cobalt platinum telluride CoPtTe₄ in P2/m | r2SCAN+rVV10 | N_3d(E_F) of Co in states/(eV·Co atom) 0.26 | N_5d(E_F) of Pt in states/(eV·Pt atom) 0.081 | N_5s(E_F) of Te in states/(eV·Te atom) 0.009 | N_5p(E_F) of Te in states/(eV·Te atom) 0.30
Ag4Zn5Al2 in P2/m | DFT-r2SCAN | N_4d(E_F) of Ag in states/(eV·Ag atom) 0.051 | N_3d(E_F) of Zn in states/(eV·Zn atom) 0.004 | N_3p(E_F) of Al in states/(eV·Al atom) 0.30
intermetallic Ni₇Pt₅ in P2 | DFT-r2SCAN | N_3d(E_F) of Ni in states/(eV·Ni atom) 0.86 | N_5d(E_F) of Pt in states/(eV·Pt atom) 0.51
Ba2Co2Ge2C in P-1 | DFT-r2SCAN | N_5d(E_F) of Ba in states/(eV·Ba atom) 0.36 | N_3d(E_F) of Co in states/(eV·Co atom) 0.66 | N_4s(E_F) of Ge in states/(eV·Ge atom) 0.013 | N_4p(E_F) of Ge in states/(eV·Ge atom) 0.39 | N_2p(E_F) of C in states/(eV·C atom) 0.18
yttrium gold silicide Y₃Au₄Si₂ in C2/m | DFT-r2SCAN | N_4d(E_F) of Y in states/(eV·Y atom) 0.46 | N_5d(E_F) of Au in states/(eV·Au atom) 0.044 | N_3p(E_F) of Si in states/(eV·Si atom) 0.16
lanthanum zinc germanide La₃Zn₃Ge in Imm2 | DFT-r2SCAN | N_5d(E_F) of La in states/(eV·La atom) 1.23 | N_4f(E_F) of La in states/(eV·La atom) 0.096 | N_3d(E_F) of Zn in states/(eV·Zn atom) 0.013 | N_4s(E_F) of Ge in states/(eV·Ge atom) 0.019 | N_4p(E_F) of Ge in states/(eV·Ge atom) 0.21
RhPdBi in P4/nmm | DFT-r2SCAN | N_4d(E_F) of Rh in states/(eV·Rh atom) 0.31 | N_4d(E_F) of Pd in states/(eV·Pd atom) 0.21 | N_6s(E_F) of Bi in states/(eV·Bi atom) 0.033 | N_6p(E_F) of Bi in states/(eV·Bi atom) 0.20
ZnAl14Si in Amm2 | DFT-r2SCAN | N_3d(E_F) of Zn in states/(eV·Zn atom) 0.018 | N_3p(E_F) of Al in states/(eV·Al atom) 0.24 | N_3p(E_F) of Si in states/(eV·Si atom) 0.24
hafnium aluminum germanide Hf₄AlGe in I422 | DFT-r2SCAN | N_5d(E_F) of Hf in states/(eV·Hf atom) 0.69 | N_3p(E_F) of Al in states/(eV·Al atom) 0.29 | N_4s(E_F) of Ge in states/(eV·Ge atom) 0.006 | N_4p(E_F) of Ge in states/(eV·Ge atom) 0.12
La2MgAlTe5 in Cmc21 | r2SCAN+rVV10 | N_5d(E_F) of La in states/(eV·La atom) 0.55 | N_4f(E_F) of La in states/(eV·La atom) 0.15 | N_3p(E_F) of Al in states/(eV·Al atom) 0.13 | N_5s(E_F) of Te in states/(eV·Te atom) 0.011 | N_5p(E_F) of Te in states/(eV·Te atom) 0.042
intermetallic Nb₂Al in P4₂/mnm | DFT-r2SCAN | N_4d(E_F) of Nb in states/(eV·Nb atom) 0.77 | N_3p(E_F) of Al in states/(eV·Al atom) 0.13
Sr₂Ag₄Sb₃As in P-4m2 | r2SCAN+rVV10 | N_4d(E_F) of Sr in states/(eV·Sr atom) 0.18 | N_4d(E_F) of Ag in states/(eV·Ag atom) 0.091 | N_5s(E_F) of Sb in states/(eV·Sb atom) 0.023 | N_5p(E_F) of Sb in states/(eV·Sb atom) 0.50 | N_4s(E_F) of As in states/(eV·As atom) 0.047 | N_4p(E_F) of As in states/(eV·As atom) 0.51
calcium arsenide Ca₂As in I4/mmm | r2SCAN+rVV10 | N_3d(E_F) of Ca in states/(eV·Ca atom) 0.14 | N_4s(E_F) of As in states/(eV·As atom) 0.005 | N_4p(E_F) of As in states/(eV·As atom) 0.034
lithium tin bromide LiSn₂Br₆ in Pnnm | r2SCAN+rVV10 | N_5s(E_F) of Sn in states/(eV·Sn atom) 0.48 | N_5p(E_F) of Sn in states/(eV·Sn atom) 0.043 | N_4p(E_F) of Br in states/(eV·Br atom) 0.29
Sr2Mg5Ga3 in P-4m2 | DFT-r2SCAN | N_4d(E_F) of Sr in states/(eV·Sr atom) 0.61 | N_4s(E_F) of Ga in states/(eV·Ga atom) 0.031 | N_4p(E_F) of Ga in states/(eV·Ga atom) 0.41
intermetallic CaIr₃Ga₂ in P6/mmm | DFT-r2SCAN | N_3d(E_F) of Ca in states/(eV·Ca atom) 0.20 | N_5d(E_F) of Ir in states/(eV·Ir atom) 0.76 | N_4s(E_F) of Ga in states/(eV·Ga atom) 0.059 | N_4p(E_F) of Ga in states/(eV·Ga atom) 0.36